Computed values

[r2SCAN+rVV10] cubic C(110) on tetragonal ZrO2(101), fit 2: shortest distance across the interface = 1.42 Å